First-principles data

Q: What does r2SCAN+rVV10 give for C8H22N2O7 (P21)?
A: The electrons per atom (filled shells, N 2p) is 3.8 and the band centre from the valence band top (filled shells, N 2p) is -6.04 eV.